Simulation summary

Q: What does PBEsol on r2SCAN+rVV10 geometries give for a free-standing rutile (P42/mnm) GeO₂(110) slab with 6 cation layers (2×1 cell, bare, doped with 2 N for O and 1 O vacancy per 36 Å² cell, dopants in the outermost cation layer) (remark: the same calculation in r2SCAN+rVV10 missed its lab check)?
A: The dopant segregation energy with respect to the film centre (negative if favourable) is -0.806 eV per N.